1. tetragonal RuRh2PtAl4 (space group I4/mmm, #139): r2SCAN meta-GGA magnetization M 0.0 μB per atom
2. tetragonal Na2SrTa2O7 (space group I4/mmm, #139): r²SCAN+rVV10 ΔH_f -3.0 eV atom⁻¹
3. monoclinic Mg3Cd3Mn2Te8 (space group P2_1/m, #11): r²SCAN+rVV10 magnetization M 0.0 μB per atom
4. tetragonal Tl2CdGeTe4 (space group I-42m, #121): HSE06 hybrid DFT theoretical band gap 0.9 eV